Computed values

When MnFeNi₂ in No. 123 (-3% equibiaxial strain in (001), other strain components zero) is calculated with RPBE, the density of states within about 0.4 eV of the Fermi level is 0.953 states/eV per atom, the largest spin moment on one atom is 2.986 μB, the energy relative to the unstrained cell is 22.99 meV/atom and the mean in-plane stress, positive in tension is -11.12 GPa.
We ran PBEsol on TiNbO₄ in No. 29 (remark: doubtful) and found that its density of states within about 0.4 eV of the Fermi level is 0.528 states/eV per atom and its spin polarisation near the Fermi level is 36.84 %.
When Pd₂Ag₇Cu₃Sn₄ in No. 6 is calculated with LDA, the density of states within about 0.4 eV of the Fermi level is 0.313 states/eV per atom.
When Ti₃PtSi₄ in No. 11 (+2.4% strain applied along the [100] axis) is calculated with PBE, the density of states within about 0.4 eV of the Fermi level is 0.524 states/eV per atom, the energy relative to the unstrained cell is 1.905 meV/atom and the uniaxial stress, positive in tension is 1.718 GPa.
When Au₆In₄SnBi in No. 12 ((010)-plane biaxial strain: -1.2%) is calculated with PBE, the density of states within about 0.4 eV of the Fermi level is 0.395 states/eV per atom and the mean in-plane stress, positive in tension is -0.965 GPa.
When Ta2NbMoCo8 in P3m1 (+1.6% uniaxial strain along [0001], other dimensions held) is calculated with PBE, the density of states within about 0.4 eV of the Fermi level is 1.509 states/eV per atom, the spin polarisation near the Fermi level is -13.04 %, the largest spin moment on one atom is 1.166 μB, the energy relative to the unstrained cell is 3.500 meV/atom and the uniaxial stress, positive in tension is 5.786 GPa.
When Ti₃Nb₃Al₂C₄ in No. 156 is calculated with PBEsol, the density of states within about 0.4 eV of the Fermi level is 0.323 states/eV per atom.
When HfZr2SiS8 in Pmm2 is calculated with PBE, the density of states within about 0.4 eV of the Fermi level is 0.329 states/eV per atom.
When Sr₃HfRuO₇ in No. 107 is calculated with r2SCAN, the density of states within about 0.4 eV of the Fermi level is 0.177 states/eV per atom, the spin polarisation near the Fermi level is -81.20 % and the largest spin moment on one atom is 1.599 μB.
We ran LDA on HfNb₂TiO₈ in No. 6 (pressurized to 8 GPa) and found that its density of states within about 0.4 eV of the Fermi level is 0.434 states/eV per atom.
We ran WC on a sheet of NiO and found that its density of states within about 0.4 eV of the Fermi level is 0.851 states/eV per atom, its spin polarisation near the Fermi level is -38.56 % and its largest spin moment on one atom is 0.843 μB.
We ran LDA on Ga3NAsSb in P3m1 and found that its density of states within about 0.4 eV of the Fermi level is 0.135 states/eV per atom.
When Mo2CoNiP2 in P-62m is calculated with RPBE, the density of states within about 0.4 eV of the Fermi level is 0.644 states/eV per atom.
When NbZrCrN3 in I4mm is calculated with PBEsol, the density of states within about 0.4 eV of the Fermi level is 0.393 states/eV per atom and the largest spin moment on one atom is 2.583 μB.
We ran r²SCAN+D3(BJ)-ATM on HfNbTi₂O₈ in No. 35 (sheared by +1.5% between the [100] and [001] axes) (remark: doubtful) and found that its density of states within about 0.4 eV of the Fermi level is 0.296 states/eV per atom and its spin polarisation near the Fermi level is 70.21 %.
We ran r2SCAN on Ta₂Al₃C₄ in No. 194 ((112̄0)-plane biaxial strain: +2%) and found that its density of states within about 0.4 eV of the Fermi level is 0.136 states/eV per atom, its energy relative to the unstrained cell is 11.88 meV/atom and its mean in-plane stress, positive in tension is 8.286 GPa.